First-principles data

crystal; system; theory; remark; ε(+2/+1) above the valence band of orthorhombic-phase Hf0.5Zr0.5O2 [eV]
O vacancy near the o-Hf0.5Zr0.5O2(100)/a-SiO2 interface; 0.6 Å into the amorphous SiO2 from interface 1, at a site bonded to 1 Hf + 1 Si; DFT (r2SCAN); "one site in one model; one charge is only metastable; includes a wider rearrangement of the stack; not converged with the cell's size; the same calculation in HSE06 missed its lab check"; 4.62